First-principles data

Formula	System	Method	Remark	Adsorption energy E_ads (negative = exothermic) [eV]
SnCl2 adsorbed on α-cristobalite SiO2(101) with 4.9 single silanols per nm²	coverage 0.61 per nm², intact	r2SCAN+rVV10	this method missed its lab check	-1.11